Simulation summary

MnRhSb (F-43m, #216) by HSE03 => magnetization M 1.32 Bohr magnetons per atom [observed: saturation moment per atom 1.21 μB (C1_b half-Heusler)]